Compound & Functional & Remark & Energy difference ΔE with respect to the Fd-3m phase [meV per atom] \\
\hline
CdI2-type hafnium disulfide & PET-MAD-S 1.6 (machine-learned potential) & doubtful: it includes the strain energy of another functional's geometry & -6.54 \\
cassiterite (tin dioxide) & MACE-MPA-0 (machine-learned potential) & - & -199.0 \\
alpha-quartz silica & DFT-r2SCAN & doubtful & -19.87 \\